Crystal; Symmetry; System; Functional; Remark; Result
amorphous gallium zinc oxide with an atomic Ga:Zn ratio of 1:2; -; "Zn atom (bonded to 4 O; to 5 O without the defect; 2.26 Å from the defect) at an O vacancy (charge +2; the missing O was bonded to 1 Ga and 3 Zn; nearest metals Ga at 1.8 Å, Zn at 2.2 Å, Zn at 2.3 Å, Zn at 2.3 Å and Zn at 3.1 Å)"; r²SCAN; "not checked against measurements; a learned potential made the glass; without the cell's charged background, about 0.2 eV higher per unit of positive charge; with the core hole its sign may differ"; "initial-state Zn 1s core-level shift (CLS) from the mean Zn binding energy in the defect-free film 0.71 eV; initial-state Zn 1s core-level binding energy shift relative to the same atom in the defect-free structure 0.88 eV"
zinc-blende Si0.5Ge0.5; -; Sn–vacancy complex (SnGe–VSi), an ordered alloy, charge +1, spin 1/2, about Cs symmetry, nucleus: Sn with 3 Si at 2.68 to 2.71 Å, part of the defect, 3.21 Å from the atom with the most spin; DD-PBE0 on HSE06 geometries; sensitive to the k-mesh; N↑ − N↓ in the atom's Voronoi cell 0.004 electrons
hydroxylated MgO(111) (13.1 bridging OH/nm²) after OH → Br exchange at 3.3 sites per nm²; -; reaction OH(surface) + 1/2 Br2(g) → Br(surface) + 1/2 O2(g) + 1/2 H2(g), periodic surface cell, 0.92 nm² in area; RPBE//r2SCAN+rVV10; not checked against measurements; mean ΔE_rxn from zero up to this coverage 1.93 eV
bare Co(0001) surface; -; "reaction F* + H* → HF (ligand's removal by adsorbed hydrogen; following HF → F* + H*), slab model with a 0.84 nm² lateral cell"; rev-vdW-DF2//r2SCAN+rVV10; not checked against measurements; "E_a 1.24 eV; reverse barrier from the adsorbed products 0.47 eV"
Zn at the Σ5 (310)[001] symmetric tilt grain boundary in bcc W; -; one solute atom per 0.79 nm²; r²SCAN; only its sign was checked against measurements; "solute-induced change in the work of separation per solute atom in the Rice-Wang model, lowest-energy site on either fracture surface (negative = embrittling) -1.90 eV; solute-induced change in work of separation, with the solute at its most stable site on either fracture surface -0.38 J m-2"
rhombohedral BaTiO3; No. 160; Ba-site Rh (RhBa), growth conditions chosen to minimise the dopant's formation energy, chemical potentials of 0 eV (Rh) and -5.37 eV (Ba) referenced to the elements; r2SCAN with HSE06 band edges; not checked against measurements; "defect formation energy of the +3 charge state for E_F at the valence band edge -1.63 eV; defect formation energy of the +2 charge state for E_F at the valence band edge -0.99 eV; defect formation energy of the +1 charge state for E_F at the valence band edge 0.07 eV; defect formation energy of the 0 charge state for E_F at the valence band edge 2.58 eV; defect formation energy of the -1 charge state for E_F at the valence band edge 5.29 eV; formation energy with the Fermi level at midgap 2.05 eV"
the reaction Ru(C2H5)Cp(CO)2* → Ru(CH3CH)Cp(CO)2* + H* on Ru(10-15) precovered with 4.1 C2H5 per nm²; -; 1.69 nm² cell; rev-vdW-DF2; "this method missed its lab check on clean surfaces' barriers; any barrier to entering the layer is left out"; apparent activation energy relative to the gas-phase reactant -1.97 eV
ZnTe; No. 216; Zn-site Sb (SbZn), spin magnetic moments of 0 and 1 μB in charge states +1 and 0, respectively; DD-r2SCAN; such values missed their lab check; "vertical emission energy for recombination of a conduction band electron with the defect in charge state +1 0.32 eV; E_opt (vertical), electron photoionization to the conduction band from charge 0 1.78 eV; E_em for hole capture at q = 0 (vertical, if radiative) 0.71 eV; vertical valence-band-to-defect transition energy, initial charge +1 2.17 eV"
Ta(CH3O)5(NH2)*-to-Ta(CH3OH)(CH3O)4(NH)* step on an ε-TaN(10-11) slab terminated by N atoms; -; -; harmonic transition-state theory on rev-vdW-DF2; "this method missed its lab check on barriers; the barrier may be far too high, as the path may not begin at the reactant's lowest pose; only an estimate, as no saddle converged"; "log10 k_f(200 °C) in s⁻¹ 6.6; log10 k_f(300 °C) in s⁻¹ 8.1; log10 k_f(400 °C) in s⁻¹ 9.1; log10(k_−1/s⁻¹), reverse step, T = 300 °C 7.4"
bare Cu(100); -; Hf atom (bonded to 3 N and 5 C) of intact adsorbed HfCp(NMe2)3, coverage 0.99 per nm²; r2SCAN on r2SCAN+rVV10 geometries; -; "Q_Bader of Hf (ground state) 2.23 e; final-state Bader charge of Hf, including the core-hole charge 1.97 e; adsorbate Bader electron gain in the core-hole state (overstates charge transfer) 0.97"
second intermediate in the aqueous cleavage of the Si-C bond of SiF3-C≡CH (a cluster model of a low-k film, as made or after a plasma) by OH⁻; -; "3 further explicit waters, etchant at 1 mol/L, associative path; at this point: with the bond broken and a new group on the center"; B3LYP-D4/C-PCM; -; "Si-C bond distance (bond to the leaving group) 3.794 Å; Si–O distance to the incoming group 1.575 Å; angle between the newly bound group and the leaving group at the reaction center 79 °"
amorphous gallium zinc oxide with an atomic Ga:Zn ratio of 1:1; -; O atom (bonded to 2 Ga at 1.77 to 1.78 Å), pristine structure from quench run 8; r2SCAN with semicore states; "such values missed their lab check; a learned potential made the glass"; ¹⁷O quadrupole coupling constant (C_Q) -6.30 MHz
diamond-cubic Ge; Fd-3m; Ru on Ge's site, at the measured lattice, charge -1, spin 1/2, about C3v symmetry, nucleus: Ru with 4 Ge at 2.34 to 2.37 Å, part of the defect and with the most spin; HSE; "transition-metal guests' couplings missed their lab check; sensitive to the k-mesh; rough, as it's sensitive to the k-mesh; the orbital term is left out, and may be large"; "¹⁰¹Ru isotropic hyperfine constant 14.7 MHz; dipolar hyperfine coupling T of ruthenium-101 (A∥ = a_iso + 2T) -24.7 MHz"
clean Ge(001)-2x1; -; "reaction GeH4(g) → GeH3* + H* (dissociative adsorption; GeH3 goes to the B atom and H to the Ge atom) at the two atoms of one dimer (bare Ge and bare B), slab model with a 2.56 nm² lateral cell"; RPBE//r2SCAN+rVV10; "r2SCAN+rVV10 missed its lab check on barriers; a barrierless path may exist; one fragment hasn't reached its own site; other bonds change too; the saddle may be that of another motion"; reverse activation barrier E_a(rev) 0.92 eV
α-cristobalite SiO2(101) with a single-silanol surface concentration of 4.9 × 10¹⁴ cm⁻²; -; "reaction O-AlMe2* + AcOH → O-AlMe(OAc)* + CH4 (co-reactant's ligand exchange; following O-H* + AlMe3 → O-AlMe2* + CH4; the grafted Al is bonded to one O and one OH of the surface), simulation box cross-sectional area: 1.63 nm2"; rev-vdW-DF2//r2SCAN+rVV10; "not checked against measurements; includes a rearrangement of the surface"; ΔE_ads of the pre-reaction complex (negative when bound) -0.92 eV
A-La2O3; -; Si–O complex (Si_La–O_i), charge -1, at a 4-fold site of O, C1 but nearly Cs symmetry, local vibrational mode: the 2nd highest of 5; r²SCAN; "its lab check passed, but had no case like this; the structure may be metastable in r2SCAN"; change in harmonic wavenumber when the defect's silicon-28 atom is replaced by silicon-30 -11.9 cm-1